DFT results

Q: What does HSE06-D3(BJ)//r²SCAN+rVV10 give for the etch step (*Si)SiF3 + *Ge-F → *Si + *Ge + SiF4(g) (SiF4 leaving, with a neighbour's F; once the site has reacted with 2 F2; Ge in place of one of the site's Si neighbours) on Si(100)-(2×1):F with one F on each dimer atom (1.18 nm² cell) (remark: r2SCAN+rVV10 missed its lab check on desorption)?
A: The reaction energy to the separated products is -0.01 eV and the ΔE_des of the gaseous product is 0.38 eV.

Q: What does ωB97M-V/SMD//B3LYP-D4 give for the aqueous cleavage of the Si-O bond of Si((CH2)3NH2)(OH)2-OSiH3 (a cluster model of a low-k film or a silane's monolayer) by HF with H3O⁺ (3 further explicit waters, etchant at 1 mol/L, its parts already together, associative path) (remark: this method missed its lab check)?
A: The electronic energy change from the isolated reactants to the product complex is -132.0 kJ/mol.

Q: What does r²SCAN+rVV10 give for a 3-layer stack of H-MoTe2 in AbA BcB AbA stacking (sites lettered from the bottom, anions in capitals) (remark: not checked against measurements)?
A: The avg. ESP at layer 2 atoms minus avg. ESP at layer 1 atoms (bottom-up numbering) is -41.9 mV, the electron transfer into layer 2 from the underlying layer 1 is 1.44 ×10¹² cm⁻², the avg. ESP at layer 3 atoms minus avg. ESP at layer 2 atoms (bottom-up numbering) is 41.9 mV and the electron transfer into layer 3 from the underlying layer 2 is -1.44 ×10¹² cm⁻².

Task: estimate the r2SCAN result for the O_i-O_i associate in 4H-carborundum (P6_3mc) (4H polytype, charge 0, on the C site with 4 Si at 1.88 to 1.90 Å, atom: C with 2 O at 1.40 to 1.42 Å and 2 Si at 1.85 Å, 1.4 Å from the defect).
Answer: ground-state q_Bader(C) -0.28 e and Bader charge difference Δq of C (defective minus pristine crystal) 2.45 e

Q: What does r²SCAN+rVV10 give for anatase-type TiO2 with 2 substitutional N and 1 vacancy, all on the O sublattice, per 16-formula-unit cell (lowest arrangement found, stress-free, space group Pm, the ideal anatase cell's axes a ≤ b) (remark: not checked against measurements; an anion lies between two sites, so this means little; includes local shifts around the defects)?
A: The average Ti polar off-centering along a is 0.000 Å, the site-averaged Ti polar displacement δb is 0.041 Å, the mean Ti polar displacement along the c axis is 0.032 Å and the polarization estimated from nominal ionic charges is 9.4 μC cm⁻².

Task: estimate the RPBE + a wind-force scattering model result for the exchange of a solute Zn atom with a neighboring Ta vacancy in elemental tantalum (Ta) (Im-3m) (2.86 Å jump with fractional vector 0.5, 0.5, 0.5) (remark: the same calculation in r2SCAN missed its lab check; its sign is often wrong in transition metals).
Answer: electromigration wind-force coefficient K, Z*_wind × ρ, with j parallel to the jump vector (negative = force in the direction of electron flow) 65 uOhm cm

Task: estimate the DD-RSH-CAM result for As_Si in ordered Ge0.25Si0.75 (P-4m2) (an ordered alloy, on the 2g site with 2 Si + 2 Ge neighbours at a mean 2.38 Å) (remark: a further charge may be stable; this method missed its lab check).
Answer: max. stable charge state q 1 e and lowest value of q among the stable charge states 0.00 e

Q: What does PBEsol ΔSCF on HSE06 geometries give for an O atom (bonded to 2 Zr at 1.93 to 1.95 Å with an angle of 155°; 0.7 Å into the monoclinic ZrO2 from the interface) in a stack of monoclinic ZrO2(001)/amorphous SiO2 stack (remark: atoms' shifts narrowly missed their lab check; one small model of the interface)?
A: The ΔEB(O 1s) relative to the average inside monoclinic ZrO2 is -0.45 eV, the initial-state part of the O 1s shift (relative to the mean line inside the monoclinic ZrO2) is -0.53 eV and the final-state (screening) part of the O 1s shift (relative to the mean line inside the monoclinic ZrO2) is 0.08 eV.

Q: What does HSE06-D3(BJ)//r²SCAN+rVV10 give for the reaction [C4H9S]* + MoCl5 → Cl* + [C4H9S]MoCl4 at a full inhibitor layer of butanethiol (bound by BuSH + OH* → C4H9S* + H2O; 3.0 per nm²), less one molecule per cell, on monoclinic ZrO2(-111), hydroxylated (4.5 bridging OH per nm²) (1.33 nm² cell) (remark: not checked against measurements; in the adsorbed product the ligand only bridges to the surface)?
A: The energy of the adsorbed products relative to the separated reactants is -2.49 eV.

Task: estimate the r²SCAN+rVV10 result for an F atom (bonded to Ta; F-Ta 1.88 Å) of intact adsorbed TaF5 on bare (110) face of RuAl (coverage 1.00 per nm²).
Answer: vertical offset Δz from the highest non-H atom of the pre-adsorption surface 4.1 Å

Task: estimate the r²SCAN+rVV10 result for Ti(OMe)4 adsorbed on bare Ir(111) (coverage 0.98 per nm², intact).
Answer: slab deformation energy 0.27 eV, energy cost of distorting the adsorbate from its free geometry to its adsorbed geometry 2.75 eV, interaction energy of the deformed adsorbate and surface -5.59 eV and ΔEc,nl on adsorption (nonlocal dispersion term) -1.06 eV

Task: estimate the r²SCAN+rVV10 result for bis(ethylcyclopentadienyl)ruthenium adsorbed on amorphous HfO2 with 6.7 OH per nm² (1.19 nm² cell) (remark: crowded by its periodic images; one patch of a glass that a learned potential made).
Answer: shortest H–Hf distance between the molecule and the surface (H in the molecule, Hf in the surface) 2.99 Å and net QTAIM (Bader) charge of the adsorbed species 0.01 e

Task: estimate the optB88-vdW//rev-vdW-DF2 result for H transfer from adsorbed cyclo[C(CH2CH3)CH2CH2CH2CH] to the Si-terminated IrSi(011) surface (indexed with b < a < c) to form adsorbed cyclo[C(CH2CH3)CH2CH2CHCH] (remark: not checked against measurements).
Answer: energy change of the surface reaction, each species adsorbed on its own -0.08 eV

Q: What does r²SCAN+rVV10 give for one N2 molecule in fluorinated silica glass (SiOF) at 7 at.% F (simulated as Si36F8O68) (at one cell's lowest site, centred 2.98 Å from the nearest atom of the undisturbed glass, closest contact N to F 3.07 Å) (remark: not checked against measurements; the glass is a bond-switching model)?
A: The ΔE_sol (free gas → dissolved state, negative if exothermic) is -0.27 eV and the change in zero-point energy on dissolution is 0.02 eV.

Task: estimate the r²SCAN+rVV10//rev-vdW-DF2 result for HCOO adsorbed on Rh(111) precovered with 4.0 CH3C per nm² (1.01 nm² cell) (remark: the same calculation in rev-vdW-DF2 missed its lab check on clean surfaces; the slab's lower magnetic state isn't used).
Answer: formation energy w.r.t. H2O(g) + CH4(g) + H2(g) 1.18 eV and change in adsorption energy relative to the clean surface (positive = weaker binding) 0.01 eV

Task: estimate the PBE0-D3(BJ)//ωB97X-D3(BJ) result for gaseous FeOF2 (name: difluorooxoiron) (remark: the triplet is spin-contaminated, so the true gap may differ much).
Answer: triplet energy relative to the quintet (without ZPE) 0.37 eV

Q: What does RPBE give for the bcc Mo(111) surface vacancy (in a larger cell of 135 sites, ideal cut) (remark: the same calculation in r2SCAN missed its lab check on pure metals' adatoms; this ideal face wouldn't be stable in equilibrium)?
A: The barrier height for migration is 1.50 eV.

Q: What does RPBE//rev-vdW-DF2 give for the reaction SiF3I* → SiF3* + I* on Mo/Si-terminated tetragonal MoSi2(110) (remark: not checked against measurements)?
A: The energy change of the surface reaction, each species adsorbed on its own is -1.33 eV.

Task: estimate the r²SCAN+rVV10 result for wurtzite Zn0.67Mg0.33O with 8.33% Sr on the cation sublattice (stress-free, one quasi-random Zn28Mg16Sr4O48 cell).
Answer: volumetric mass density 4.707 g/cm³, effective polar phonon frequency perpendicular to c 415 1/cm and effective polar phonon frequency along c 375 1/cm

Q: What does PBE0-D3(BJ)/SMD//B3LYP-D4 give for the aqueous cleavage of the Si-N bond of Si(OH)3-N(SiH3)2 (a cluster model of silicon nitride) by water (helped by H3PO4) (3 further explicit waters, etchant at 1 mol/L, associative path) (remark: this method missed its lab check; the change with temperature is unreliable; ωB97M-V's Si-N barriers are far below those from measured etch rates)?
A: The log10 k (Eyring, per bond, k in s⁻¹, 80 °C, 1 M etchant) is -0.3 and the log10 k (Eyring, per bond, k in s⁻¹, 160 °C, 1 M etchant) is 0.1.

Q: What does LDA give for perovskite SrTiO3 with 1 Zr for Ti in 8 formula units (stress-free, space group R3, pseudocubic axes a ≤ b ≤ c, single domain at 0 K and fixed strain) (remark: the same calculation in r2SCAN+rVV10 missed its lab check; the cell is polar, so this may be a frozen ferroelectric's response; omits the quantum motion that keeps real SrTiO3 non-polar)?
A: The isotropic average of the static dielectric tensor is 110, the zero-frequency relative permittivity along a is 110, the static dielectric constant along b is 110 and the c-axis static κ is 110.

Q: What does RPBE + defect scattering theory give for Ni on Cu's site in CuAl (C2/m) (the 4i Cu site whose nearest neighbor is Al at 2.49 Å, cell with β = 125°) (remark: not checked against measurements)?
A: The direction-averaged residual resistivity per atomic percent in the dilute limit is 0.994 μΩ cm per at.%.

Task: estimate the ωB97X-D3(BJ) result for gaseous Co(allyl) (name: (allyl)cobalt).
Answer: smallest cobalt–carbon internuclear separation (central atom to ligand) 1.959 Å and maximum Co–C distance (central atom to ligand) 2.094 Å

Q: What does transition-state theory on CCSD(T)//ωB97M-V give for the gas-phase reaction Se(NEt2)2 + NH3 → Se(NH2)(NEt2) + HNEt2 (remark: not checked against measurements; the barrier from the reactants' complex may be much higher)?
A: The log10 of the pseudo-first-order rate constant in s⁻¹ at 100 Pa of co-reactant and 200 °C is -13.4, the log10 of the pseudo-first-order rate constant in s⁻¹ at 100 Pa of co-reactant and 300 °C is -10.8 and the log10 of the pseudo-first-order rate constant in s⁻¹ at 100 Pa of co-reactant and 400 °C is -8.9.

Q: What does r2SCAN give for an O atom (bonded to 4 In; 2.73 Å from the defect) at interstitial H (charge -1; as a hydroxyl; nearest metals Zn at 2.0 Å, In at 2.4 Å, In at 2.7 Å, In at 2.7 Å and In at 3.0 Å) in amorphous In-Zn oxide (In:Zn = 1:1) (remark: such values missed their lab check; a learned potential made the glass; metals trap two of the electrons, and in HSE06 such forms are almost never as stable as charge +1)?
A: The ¹⁷O quadrupole coupling constant (C_Q) is -2.27 MHz and the quadrupole asymmetry parameter η is 0.56.

Q: What does B2GP-PLYP-D3(BJ)//ωB97X-D3(BJ) give for the process CHFCl(g) + e⁻ → CHCl(g) + F⁺(g) + 2e⁻ (remark: not checked against measurements; a ground state's spin is unsure)?
A: The thermochemical reaction threshold ΔE(0 K) is 22.24 eV.

Task: estimate the PBEsol ΔSCF on HSE06 geometries result for a Si atom (bonded to 4 O at 1.61 to 1.64 Å; 1.8 Å into the amorphous SiO2 from the Si/SiO2 interface at the channel's upper face) in a stack of ZrO2 on SiO2/Si(001) (remark: atoms' shifts narrowly missed their lab check; one small model of the interface; the frozen core made Si's shifts 12% too large in test molecules; includes this model's interface dipole).
Answer: Si 2p binding energy shift relative to the average inside the Si layer 3.40 eV, initial-state component of the Si 2p chemical shift from the mean peak position inside the silicon 1.54 eV and final-state contribution to the Si 2p core-level shift relative to the mean line inside the silicon 1.86 eV

Task: estimate the rev-vdW-DF2 on r²SCAN+rVV10 geometries result for the reaction Si-C + HF → Si-F + H-C of one molecule with one Si-C bond in hydrogenated amorphous silicon carbonitride (SiCN:H) with 39% H (modelled as Si36N22C28H54) (at the bond with the lowest transition state found) (remark: barely checked against measurements; the glass is a bond-switching model; probably about 0.2 eV too low, to judge by coupled cluster on molecules).
Answer: ΔE‡ relative to the molecule's lowest minimum beside the bond 0.55 eV

Task: estimate the LAK on r²SCAN geometries result for an In atom (neighbours O at 2.04, 2.07, 2.08, 2.19 and 2.27 Å; nearest metal Ga at 2.92 Å; 2.31 Å from the defect) at an O vacancy (charge +2; the missing O was bonded to 2 In and 1 Ga; nearest metals In at 2.3 Å, Ga at 2.9 Å, In at 3.0 Å, Ga at 3.7 Å and Ga at 3.8 Å) in amorphous InGaZnO4 (remark: such values missed their lab check, which had only other elements; a learned potential made the glass).
Answer: ¹¹⁵In quadrupolar coupling constant C_Q -298 MHz and quadrupole asymmetry parameter η 0.48

Task: estimate the r²SCAN+rVV10 result for the reaction Si-CH3 + NH3 → Si-NH2 + CH4 of one molecule with one Si-CH3 bond in porous organosilicate glass (SiCOH) with two methyl groups to three Si (modelled as Si27C18O45H54) (at one 1.84 Å bond picked as typical, with the attacked Si bonded to 3 O and 1 C, and the leaving C to 3 H and 1 Si at angles of 111°, 111° and 112° to the bond) (remark: the glass is a bond-switching model).
Answer: ZPE(pre-reaction complex) − ZPE(free molecule) − ZPE(empty glass) 0.04 eV, ZPE of the transition state minus that of the free gas and the empty glass -0.05 eV and ZPE of products minus ZPE of reactants (free gas and empty glass as reactants, by-product removed to the gas phase) 0.00 eV

Q: What does r²SCAN+rVV10 give for the etch step (*O)2SiF2 + Cl2(g) → (*O)SiClF2 + *OCl (Cl2 breaking the Si-O back bond) on α-quartz SiO2(0001) with a silanol number of 9.7 OH/nm² (all geminal) (1.44 nm² cell) (remark: a ligand bridges two atoms, which the equation doesn't show; charges from the smooth valence density)?
A: The total Bader charge of the gas-derived atoms in the adsorbed product state is -0.47 e.

Q: What does rev-vdW-DF2 give for CH3NHCHCH(ads) → CH3NCHCH(ads) + H(ads) on CoSi(100) with mixed Co/Si termination?
A: The r(N···H) of the scissile bond in the transition structure is 1.47 Å, the TS imaginary mode frequency with a frozen slab (absolute value) is 1088 1/cm, the net Bader charge of the adsorbate at the transition state is -0.88 e and the ZPE difference between transition state and initial state is -0.17 eV.